First-principles data

Ga11Hf3 (P4/mmm); PBE; bulk modulus B0 88 GPa
Li3AgO2 (Iba2); r2SCAN; volume 11 Å³/atom